formula; space group; functional; result
KEuFeO3; Cmcm; DFT-HSE06; calculated band gap 0.00 eV
Na3Sc2RhO6; C2/m, No. 12; DFT-r2SCAN; average volume per atom 11.2 Å3/atom
CrCoPt2; P4/mmm; DFT-r2SCAN; "mean Bader basin volume V_Bader of Cr 9.7 Å³; mean Bader basin volume V_Bader of Co 10.6 Å³; mean Bader basin volume V_Bader of Pt 17.8 Å³"
GeSb; C2/m, No. 12; r²SCAN+rVV10; "mh* (DOS) 0.63 mₑ; effective density of states at the valence band edge at 300 K 1.3e+19 per cm³; energy separation between the two highest valence bands 0.27 eV"
Na2OsCdH6; P-3m1, No. 164; r²SCAN+SOC; "spin-splitting energy ΔE (VB) 0.00 meV; spin-splitting parameter α of the valence band 0.00 eV Å; conduction-band spin splitting 0.00 meV; spin-splitting strength α in the conduction band 0.00 eV Å"
Ta2MoCr; P4/mmm, No. 123; DFT-r2SCAN; "reflectance dip wavelength 580 nm; reflectivity at the dip wavelength 50 %"
Gd6RhCl10; P-1, No. 2; DFT-HSE06; calculated minimum direct band gap 0.66 eV
NaSrInCl6; P-31c, No. 163; r²SCAN+rVV10; average volume per atom 27.2 Å3/atom
C10H8Br2Cl2CuN2; P21/c, No. 14; r²SCAN+rVV10; average volume per atom 12.4 Å3/atom
Hg3GeTe2F6; P-3m1, No. 164; r²SCAN+rVV10; "electron DOS effective mass 0.81 mₑ; electron effective density of states (Nc) at 300 K 1.8e+19 per cm³; E_CB2 − E_CB1 0.13 eV; effective mass of a hole (m*h) 1.5 mₑ; mh* (DOS) 4.6 mₑ; effective density of states at the valence band edge at 300 K 2.5e+20 per cm³"
Ti5Mn4Ga; P4/mmm, No. 123; DFT-r2SCAN; "Js 0.19 T; spin polarization ratio at the Fermi level -56 %"
Na3GaS3; P21/c, No. 14; DFT-r2SCAN; "mean Bader basin volume V_Bader of Na 10.0 Å³; mean Bader basin volume V_Bader of Ga 12.5 Å³; mean Bader basin volume V_Bader of S 37.6 Å³"
C2H6GaI3Se; P21/c, No. 14; r²SCAN+rVV10; "electric field gradient Vzz at Ga 2.09 ×10²¹ V/m²; EFG asymmetry parameter η at the Ga site 0.16; Ga quadrupolar coupling magnitude 8.64 MHz; frequency of the uppermost Ga NQR line 4.34 MHz; electric field gradient Vzz at Se -31.5 ×10²¹ V/m²; EFG asymmetry parameter η at the Se site 0.72"
Pd6BiSb; Pmma, No. 51; DFT-r2SCAN; "unscreened free-carrier plasma energy ħω_p 3.80 eV; lowest of the three principal unscreened plasma energies 3.31 eV; lowest plasmon energy 19.30 eV; quasi-static Q_LSPR (−ε1/ε2) at 633 nm 0.29; absorptance averaged over the solar spectrum in the opaque limit 37 %; light transmittance τv of a 10 nm layer 26 %"
Ti6PdBi2; P-62m, No. 189; DFT-r2SCAN; calculated energy gap including spin-orbit interaction 0.00 eV
Cu5Ga3; Cmcm, No. 63; DFT-r2SCAN; "mean Bader charge on copper atoms -0.12 e; mean Bader charge on gallium atoms 0.21 e"